When a freestanding (112)-oriented tetragonal HfO2 (P42/nmc) thin film with a thickness of 8 cation layers (top and bottom surfaces each with 1 H2O added per 36 Å², Miller indices of the 3.6 × 3.6 × 5.2 Å cell) is calculated with r2SCAN+rVV10 (remark: not checked against measurements; it may have no barrier to the lower form; sensitive to the arrangement of H; only metastable; the k-mesh can miss a band edge), the ionization energy averaged over both surfaces is 7.37 eV and the electron affinity E_vac − E_C (avg. of both sides) is 2.55 eV. We ran r2SCAN+rVV10 on a free-standing (010) slab of polar orthorhombic (Pca21) Hf0.5Zr0.5O2 with 2 cation layers (P along c, Hf and Zr in alternate planes, in-plane lattice optimized, areas as cut, no passivation) (remark: not checked against measurements; the film left that phase as it relaxed, and what it became depends on the search; the k-mesh can miss a band edge) and found that its ionization energy averaged over both surfaces is 8.65 eV, its electron affinity E_vac − E_C (avg. of both sides) is 3.34 eV and its computed band-gap energy (counting any surface states) is 5.30 eV.